Calculated properties

(110) Sn<sub>5</sub>Te<sub>6</sub> surface (C2/m), 12.4 Å thick; v2-sregTM; calculated band gap 0.00 eV
MgSc2Sn2 (P4/mbm), neutral Mg vacancy, 30-atom cell; WC; density of states within about 0.4 eV of the Fermi level 0.617 states/eV per atom
Ta<sub>2</sub>W<sub>3</sub>S<sub>5</sub>Se<sub>5</sub> (Cm), point defect Te<sub>Se</sub> (site 1 of 5), 1 out of 15; TM; density of states within about 0.4 eV of the Fermi level 0.255 states/eV per atom
(10-10) CrRh<sub>2</sub> surface (P6<sub>3</sub>/mmc), 4.6 Å thick; PBEsol (remark: doubtful); calculated band gap 0.00 eV
(11-20) Sc<sub>4</sub>PtCu<sub>2</sub>Al surface (R-3m), 9.2 Å thick; r2SCAN; work function 3.62 eV
GeS<sub>2</sub> (P4<sub>2</sub>/nmc); vdW-DF; hole mass (harmonic mean over directions) 1.310 m_e; shear modulus (Hill average) 15.67 GPa; Young's modulus (Hill average) 39.60 GPa; elastic constant C11 118.8 GPa; elastic constant C12 -0.52 GPa; elastic constant C13 11.51 GPa [experimental value: GeS2 (amorphous): shear modulus 6.06 GPa (glass, listed for glass transition range), Young's modulus 20 GPa]
rock-salt HfC (Fm-3m); r2SCAN; lattice constant a 4.634 Å; density 12.71 g/cm³; mean distance to the nearest neighbour 2.317 Å; mean distance from C to its 6 nearest neighbours 2.317 Å [experimental value: a = 4.641 Å, density 12.67 g/cm³ (rock salt, theoretical density)]
Ba<sub>3</sub>PtO<sub>4</sub> (I4/mmm), neutral point defect v<sub>Ba</sub> (4-fold site), 32-atom host supercell, chemical potentials taken from the elemental phases; mBEEF (remark: doubtful: it includes the strain energy of another functional's geometry); formation energy 3.45 eV